DFT results

aqueous cleavage of the Hf-N bond of Hf(NH2)3-NHHf(NH2)3 (a cluster model of a nitrogen-rich nitride of Hf) by F⁻, 3 additional explicit water molecules, 1 M etchant, pathway in which the metal first binds the incoming group; r2SCAN-D4/SMD//B3LYP-D4 (remark: this method missed its lab check; the change with temperature is unreliable; the metal has fewer neighbors than in many solids, so may react far more easily than its film; the metal may hold too few waters; ωB97M-V's barriers on metals are below measured ones; forms with a further bridge, which can be much lower, were left out); log10(k_Eyring/s⁻¹) per bond at 80 °C with 1 mol/L etchant: 7.9
otherwise H-covered Si(001)-2×1 under −1.5% in-plane strain, reaction Cl* + H* → HCl(g) (recombinative desorption; both atoms leave one Si atom) with both atoms from the first of two neighbouring top atoms that aren't dimerised (SiH-Cl and SiH-H), slab model with a 2.29 nm² lateral cell; rev-vdW-DF2//r2SCAN+rVV10 (remark: not checked against measurements); reaction energy with products at infinite separation: 2.18 eV; ΔE_r to the adsorbed product state, prior to desorption: 1.92 eV; desorption energy E_des (gaseous product): 0.26 eV
RuO4/NH3 thermal ALD process for Ru on Ru(10-11), doses: 10 Pa for 2 s then 100 Pa for 10 s, with 5 s purges; a mean-field microkinetic model on r2SCAN+rVV10//rev-vdW-DF2 (worse than guessing on published processes) (remark: this model missed its lab check; no growth of Ru; that may be false, as this functional puts deposition too far uphill); net Ru deposition per ALD cycle at 200 °C: 0.00 atoms/nm²
gas-phase reaction Al(N(CH3)2)2(iPr-amd) → Al(CH3CH(CH2)NC(CH3)NCH(CH3)CH3)(N(CH3)2) + HN(CH3)2, iPr-amd: N,N'-diisopropylacetamidinate; transition-state theory on r2SCAN-D4//PBE0-D3(BJ) with Lindemann falloff (remark: the same calculation in ωB97M-V missed its lab check on main-group rates; the saddle lies below the separated products); log10 of the pressure-dependent rate constant in s⁻¹ at 300 °C and 100 Pa of N2: -6.2
non-crystalline In-Ga oxide of metal composition In:Ga = 1:2, In atom (neighbours O at 2.08, 2.09, 2.23, 2.28, 2.30 and 2.38 Å; nearest metal In at 3.03 Å; 4.56 Å from the defect) at an O vacancy (charge +1; the missing O was bonded to 2 In and 1 Ga; nearest metals Ga at 1.9 Å, In at 2.7 Å, Ga at 3.0 Å, Ga at 3.2 Å and In at 3.2 Å); DFT-r2SCAN (remark: a learned potential made the glass; it may ionize in a larger cell; this form is never the stable one in HSE06); s-orbital spin population in the atom's PAW sphere: 0.003 electrons; p-orbital spin population in the atom's PAW sphere: 0.000 electrons; atomic d spin population ρ_d within the PAW radius: 0.000 electrons
Ti(NMe2)4 adsorbed on Si0.5Ge0.5(100)-(2×1), with one Cl on each dimer atom, coverage 0.82 per nm², reacted: split into TiC6H18N3Cl (with Cl from the surface, unbound) and C2H6N (on Si), 1 Ti-N bond opened; r2SCAN+rVV10 (remark: not checked against measurements; one random arrangement of the alloy; other products may be lower); reaction energy for chemisorption from the gas, with reaction at the surface (negative = exothermic): -1.63 eV
IrAl (space group Pm-3m), free-standing 0.43 nm thick (111) film, 5 atomic layers, both faces Al-terminated, 300 K, current along [1-21]; DFT-r2SCAN (remark: not checked against measurements); ballistic conductance per unit width G/W: 4.19 G₀/nm; ballistic conductance per unit area: 0.752 ×10¹⁵ S/m²; (G_bal/A)/(G_bal/A)_bulk: 2.43; σ/σ_bulk (same constant τ): 1.59
gas-phase reaction CH3CH(CH3)NC(CH3)NC(CH3)CH3 → CH3C(CH3)NC(CH3)N + CH3CHCH3; a collision-limit estimate on CCSD(T)//PBE0-D3(BJ) with Lindemann falloff (remark: not checked against measurements); upper-limit log10 k (k in s⁻¹) at 300 °C with 100 Pa of N2 as bath gas: -8.7
adsorbed CH3NC(CH3)NCH2 on Ni/Si-terminated NiSi(111); optB88-vdW//rev-vdW-DF2 (remark: the same calculation in rev-vdW-DF2 missed its lab check); E_ad (negative = bound): -3.28 eV; formation energy w.r.t. CH4(g) + NH3(g) + H2(g): 2.75 eV
β-Si3N4(0001) with 6.0 NH2 and 6.0 NH per nm², band of the N-H stretch of weakly hydrogen-bonded NH bonded to Hf and Si (one mode per cell) at the reacting site after the step N-H* + Hf(NEtMe)4 → N-Hf(NEtMe)3* + HNEtMe, 1.5 nm² cell; r2SCAN+rVV10 (remark: not checked against measurements; the product may have lower forms); integrated IR absorption intensity per cell, polarised along the surface normal: 4.0 km/mol
Nb at the coincidence interface of Mo(110) with N-terminated TiN(111), one solute atom per 0.98 nm², matched at 14:13 surface cells, rotated by 0.8°, TiN strained by 0.2% and -2.7%; RPBE (remark: not checked against measurements; an idealized interface, with no sites tried inside the TiN); segregation energy at the preferred site with respect to the substitutional position in bulk Mo (negative = exothermic): -0.63 eV
SnF4(001), reaction Sn* + F* + Si(CH3)3(OCH3)(g) → Sn(OCH3)* + SiF(CH3)3(g) at a top Sn atom (originally bonded to 6 F), 1.65 nm² cell; r2SCAN+rVV10 (remark: not checked against measurements); ΔE_uptake of the ligand: -0.49 eV
organosilicate glass (SiCOH) with CH2 as a quarter of its bridges (modelled as Si32C16O48H32), reaction Si-O + HF → Si-F + H-O of one molecule with one Si-O bond, at one 1.62 Å bond picked for a low transition state, with the attacked Si bonded to 3 O and 1 C, and the leaving O to 2 Si at an angle of 127° to the bond; rev-vdW-DF2 on r2SCAN+rVV10 geometries (remark: the same calculation in r2SCAN+rVV10 missed its lab check on reaction energies; the glass is a bond-switching model; the attacked bond doesn't fully break); E(product) − E(empty glass) − E(free molecule): 0.13 eV
gaseous YCl2(NCO), name: dichloro(isocyanato)yttrium; B2GP-PLYP-D3(BJ)//ωB97X-D3(BJ) (remark: not checked against measurements); vertical ionization potential: 11.04 eV; AIE: 10.43 eV; vertical electron affinity: 1.43 eV; adiabatic electron affinity: 1.57 eV; anion VDE: 1.77 eV
amorphous In-Zn oxide (In:Zn = 1:3), Zn atom (neighbours O at 1.90, 1.93 and 2.11 Å; H at 1.55 Å; nearest metal Zn at 2.55 Å; 1.55 Å from the defect) at an O vacancy holding one H (charge -1; as H on metal; the missing O was bonded to 1 In and 3 Zn; nearest metals Zn at 1.5 Å, Zn at 2.0 Å, Zn at 2.1 Å, In at 2.1 Å and In at 3.5 Å); HSE06 on r2SCAN geometries (remark: such values missed their lab check; a learned potential made the glass; it may ionize in a larger cell; metals trap two of the electrons, and in HSE06 such forms are almost never as stable as charge +1; the sign means little, as η is near 1); electric quadrupole interaction constant C_Q(⁶⁷Zn): -29.5 MHz; EFG tensor asymmetry: 0.85
gas-phase reaction SiMe3(iBu) → SiMe3 + iBu; ωB97M-V//PBE0-D3(BJ); bond dissociation energy at 298 K (as an enthalpy): 378.2 kJ/mol; Gibbs free energy of reaction at 298 K and 1 bar: 321 kJ/mol; Gibbs free energy of reaction at 500 K and 1 bar: 281 kJ/mol; Gibbs free energy of reaction at 700 K and 1 bar: 241 kJ/mol
the reaction CH2NH2* → CH2NH* + H* on Al/Ni-terminated NiAl(110); RPBE//rev-vdW-DF2 (remark: not checked against measurements); reaction energy E_rxn, non-interacting separate adsorbates: 0.22 eV
bond scission in CCC* to give C2* and a carbon adatom on the Si-terminated IrSi(011) facet (axes ordered b < a < c); rev-vdW-DF2 (remark: this method missed its lab check); E_a from the adsorbed reactant: 1.75 eV
gaseous Pd(acac)2, name: bis(acetylacetonato)palladium; ωB97M-V//ωB97X-D3(BJ); ΔE_relax (cation, neutral geometry → cation geometry): -0.24 eV
pristine TiN(100), Cl atom (bonded to Hf, and to Ti of the surface; one of 4 alike) of intact adsorbed HfCl4, surface coverage 0.86 nm⁻²; RPBE ΔSCF on r2SCAN+rVV10 geometries (remark: not checked against measurements); Cl 2p3/2 binding energy shift relative to Cl bonded to Hf in gas-phase HfCl4 (work function of the adsorbate-free surface added): -3.79 eV
monoclinic HfO2, nitrogen–aluminum complex (NO–AlHf), charge +3, at a 3-fold site of O, C1 symmetry, local vibrational mode: the highest of 2, mainly a stretch of O-N; RPBE at r2SCAN's lattice (remark: its lab check passed, but had no case like this); harmonic vibrational frequency: 1209 1/cm
Si3H8_ad → SiH3SiH2SiH2_ad + H_ad on δ-Ni2Si (100) (Ni-terminated, axes b < a < c); rev-vdW-DF2 (remark: this method missed its lab check; the barrier may be too low, as DFT didn't follow the whole path; it probably has a faster way to split); apparent activation barrier, referenced to the gas-phase reactant: -3.47 eV
hydroxylated α-Al2O3(0001), with 15.3 bridging OH per nm², C atom (bonded to 3 H and N; one of 4 alike) of intact adsorbed Zr(NEtMe)4, coverage 0.73 per nm²; r2SCAN ΔSCF on r2SCAN+rVV10 geometries (remark: not checked against measurements); shift in carbon 1s binding energy from that of carbon bonded to 3 H and N in gaseous tetrakis(ethylmethylamino)zirconium: -1.18 eV; initial-state part of the C 1s shift (relative to C bonded to 3 H and N in gaseous Zr(NEtMe)4): -0.33 eV; final-state (screening) part of the C 1s shift (relative to C bonded to 3 H and N in gaseous Zr(NEtMe)4): -0.85 eV
S substituting for Si at the Σ3 (111)[1-10] symmetric tilt grain boundary in fluorite NiSi2, one solute atom per 0.88 nm²; DFT-r2SCAN (remark: not checked against measurements); lowest segregation energy, referenced to a substitutional site in bulk NiSi2 (negative values favour segregation): -1.68 eV
self-trapped holes (a peroxide at charge +2) in amorphous In-Ga-Zn oxide (In:Ga:Zn = 1:2:1), on atoms within a few Å of an O site at the top of the valence band, originally bonded to Ga at 1.92 Å, Zn at 1.92 Å, Zn at 1.95 Å, In at 2.41 Å; DD-PBE0 (remark: a learned potential made the glass; not checked against measurements, and a related check on crystals missed; a single hole may be bound too weakly; one site in one model; includes a lasting rearrangement of the glass); (+1/+2) thermodynamic transition level below the conduction band edge: 1.55 eV; (0/+1) thermodynamic transition level below the conduction band edge: 2.08 eV; (+1/+2) thermodynamic transition level above the valence band edge: 2.09 eV; (0/+1) thermodynamic transition level above the valence band edge: 1.55 eV
C (space group Fd-3m), O on C's site next to a vacancy of C, charge -1, spin 3/2, about Cs symmetry, nucleus: C with 4 C at 1.54 to 1.56 Å, 4.71 Å from the atom with the most spin, mean of 2 alike; DFT-HSE06 (remark: the ground state is unsure); isotropic ¹³C hyperfine coupling constant: 9.65 MHz; axial component b of the carbon-13 hyperfine tensor (A∥ = a + 2b): 1.28 MHz; integrated spin magnetization in the atom's Voronoi volume: 0.029 electrons; s-orbital spin population in the atom's PAW sphere: 0.004 electrons; p-orbital spin population in the atom's PAW sphere: 0.018 electrons
orthorhombic RhSi (space group Pnma), complex of one Si atom on an Rh site and one Rh vacancy; RPBE + transition-state theory with r2SCAN vibrations (remark: the same calculation in r2SCAN missed its lab check on diffusion in compounds; a lower path may exist); log10 of the defect diffusion coefficient along the a axis in cm²/s at 300 °C: -23.9
clean Mo(110), reaction MoCl5 → MoCl4* + Cl* at a full inhibitor layer of CF3COOH (bound by CF3COOH → C2OF3* + O* + ½ H2; 3.9 per nm²), less one molecule per cell,, 1.54 nm² of surface per supercell; rev-vdW-DF2//r2SCAN+rVV10 (remark: not checked against measurements; the inhibitors move aside, over an unknown barrier); reaction energy before product desorption, relative to the separated reactants: -1.61 eV
cubic Ni (space group Fm-3m), manganese replacing nickel at the pure edge (1/2)⟨110⟩ dislocation, 1/2⟨110⟩(111) slip system, dislocation line along ⟨112⟩, one defect every 8.7 Å along the dislocation; RPBE; shortest interatomic distance to Mn in the bulk crystal: 2.53 angstrom; q_Löwdin(Mn), bulk: 0.30 e; Hirshfeld magnetic moment of Mn in the bulk: 3.16 μB
β-ZrF4(100) with one added ZrF4 unit, reaction Zr* + 4 F* + SiCl4(g) → ZrF3Cl(g) + SiFCl3(g) at the added Zr atom (originally bonded to 6 F), 1.54 nm² cell; HSE06-D3(BJ)//r2SCAN+rVV10 (remark: r2SCAN+rVV10 missed its lab check on which materials etch); overall energy of reaction per atom etched: 1.35 eV
SiBCN (amorphous, 8 at% H, model formula Si28B24N54C8H10), reaction B-C + H2O → B-OH + H-C of one molecule with one B-C bond, one bond picked for low TS energy, r = 1.59 Å, attacked B coordination: 2 N + 1 C, leaving C coordination: 3 B + 1 Si (99°, 116°, 126° to the bond); PBE0-D3(BJ) on r2SCAN+rVV10 geometries (remark: the same calculation in r2SCAN+rVV10 missed its lab check on reaction energies; the glass is a bond-switching model; this glass's gap and easiest reactions may be those of defects); E(product) − E(empty glass) − E(free molecule): -1.89 eV
dissociation of SiOC(CF3)(CHC(CF3)(O))* into hfac* and Si* on Ir(111), hfac: hexafluoroacetylacetonate; rev-vdW-DF2 (remark: this method missed its lab check); E_a from the adsorbed reactant: 0.66 eV